bare Mo(110) versus amorphous HfO2 with 6.7 OH per nm², initial uptake of tetrakis(dimethylamido)hafnium after the inhibitor 3-hexyne (100 Pa; a layer with a one-molecule gap in each cell wherever it stays), precursor at 10 Pa by transition-state theory on rev-vdW-DF2//r²SCAN+rVV10 (no better than guessing on published processes) (remark: this method missed its lab check on sticking probabilities; first steps on ideal surfaces, not a film's selectivity; one patch of a glass that a learned potential made; this approach missed its lab check on selectivity; uptake on Mo(110) is rough) -> log10 of the uptake selectivity for Mo(110) over HfO2 (ratio of rates) at 150 °C -8.7, log10 of the uptake selectivity for Mo(110) over HfO2 (ratio of rates) at 250 °C -9.0, log10 of the uptake selectivity for Mo(110) over HfO2 (ratio of rates) at 350 °C -8.9